WC-type TaC (P-6m2) by HSE06 → formation energy per atom -0.26 eV atom⁻¹; vs measured: TaC (Fm-3m): formation enthalpy -35 kcal/mol (298 K)
LaRu₂GeP (#107) by r2SCAN → formation energy per atom -0.98 eV atom⁻¹